Calculated properties

Ti0.75Zr2.25Si in P42/n, statistically disordered mixed crystal / r2SCAN / mixing energy 34.8 meV per atom / mixing enthalpy interaction parameter 0.247 eV per shared site / net spin magnetic moment per atom 0.00 μB/atom / ρ 5.68 g/cm^3 / volume expansion relative to Vegard's rule 0.7 %
HfMoO4(010) surface in C2/m, top layer O, then HfMoO2 / r2SCAN+U / magnetic moment within the atomic spheres of the uppermost Mo atoms 1.06 μB
KO3 in I4/mcm, (211) surface, ending in O over 2 K / r2SCAN / offset of occupied surface levels above the VB edge 0.33 eV / half the trace of the surface stress tensor (tensile positive) 0.1 N/m
C4H4CdN4O6 in P21/c / HSE06 / calculated monolayer energy gap 3.96 eV